Simulation summary

Within DFT-PBEsol, Mo₃N₂ (R3̄m) is found to have a density of states within about 0.2 eV of the Fermi energy of 0.723 states/eV per atom. Cu₃Sn (P6₃/mmc) (ε = +3% along [11̄00], all other strain components zero) was studied in DFT (LDA), where its density of states within about 0.2 eV of the Fermi energy equals 0.286 states/eV per atom. hcp La (P63/mmc) was studied in DFT-PBEsol (remark: doubtful), where its density of states within about 0.2 eV of the Fermi energy equals 1.828 states/eV per atom. Within MS2, Au₃Ag₂Cu₂Sn₂ (P3m1) is found to have a density of states within about 0.2 eV of the Fermi energy of 0.254 states/eV per atom. Within DFT-PBEsol, Heusler TiRu₂Al is found to have a density of states within about 0.2 eV of the Fermi energy of 0.882 states/eV per atom, an average Fermi velocity of 3.385 10⁵ m/s, a G_Hill of 100.8 GPa, a modulus of elasticity (Hill average) of 263.6 GPa, a c11 of 360.1 GPa and a c12 of 163.1 GPa. Within DFT-PBE, TiSSe (P3m1) is found to have a density of states within about 0.2 eV of the Fermi energy of 0.246 states/eV per atom and an average Fermi velocity of 3.693 10⁵ m/s. Within WC, Cu₂InSn (P4/mmm) (remark: doubtful) is found to have a density of states within about 0.2 eV of the Fermi energy of 0.370 states/eV per atom. TaWMo₂P₄ (Pmm2) was studied in revPBE, where its density of states within about 0.2 eV of the Fermi energy equals 0.377 states/eV per atom. Within DFT-PBEsol, Ti3MoCN (Imm2) (-3% uniaxial strain along [010]) is found to have a density of states within about 0.2 eV of the Fermi energy of 0.569 states/eV per atom, an elastic strain energy of 12.81 meV/atom and a σ_uniaxial (tensile > 0) of -10.62 GPa. Within DFT-PBEsol, Mo2Ru5Co (Amm2) is found to have a density of states within about 0.2 eV of the Fermi energy of 0.897 states/eV per atom. Within DFT (LDA), W is found to have a density of states within about 0.2 eV of the Fermi energy of 0.470 states/eV per atom, an average Fermi velocity of 8.513 10⁵ m/s, a G_Hill of 165.1 GPa, a modulus of elasticity (Hill average) of 427.7 GPa, a c11 of 586.7 GPa and a c12 of 229.3 GPa. In the lab, it shows a shear modulus of 150 GPa (approximate), a Young's modulus of 390 GPa (fiber), a C11 of 513 GPa (single crystal) and a C12 of 198 GPa (cubic, single crystal, 293 K). Within AM05, Cs2MoCl3Br3 (R3m) is found to have a density of states within about 0.2 eV of the Fermi energy of 0.739 states/eV per atom, a spin polarisation of the electronic states near the Fermi level of 100 % and a maximum site-projected spin moment of 1.712 μB. rock-salt SnSb was studied in r²SCAN+rVV10, where its density of states within about 0.2 eV of the Fermi energy equals 0.387 states/eV per atom and its average Fermi velocity equals 14.32 10⁵ m/s. Within DFT-PBE, CoNiSnSi (P4mm) (biaxially strained by -1.5% in the (001) plane) (remark: doubtful) is found to have a density of states within about 0.2 eV of the Fermi energy of 0.636 states/eV per atom. Within LDA (VWN), RuMo₄ (I4/mmm) (at 3 GPa) is found to have a density of states within about 0.2 eV of the Fermi energy of 0.875 states/eV per atom. TaRu (P4/mmm) (biaxially strained by +2% in the (001) plane) was studied in DFT-PBE, where its density of states within about 0.2 eV of the Fermi energy equals 1.136 states/eV per atom, its average Fermi velocity equals 4.250 10⁵ m/s, its elastic strain energy equals 13.67 meV/atom and its half-trace of the in-plane stress tensor (compression negative) equals 5.757 GPa.